DFT results

r²SCAN gives ordered Mg0.5Cd0.5S [P3m1, no. 156] an energy separation between the two highest valence bands of 0.00 eV.